Calculated properties

Quantum ESPRESSO (PBE, equivalent core) gives F–Si–O–Si(CH2)(O)–F dimers at +1% strain an O 1s XPS peak shift of -0.06 eV and a ΔBE(Si 2p, right atom) of 3.29 eV.